## InAl₄NAs₄ [#44]
optB88-vdW results
volume: 21.3 Å³ per atom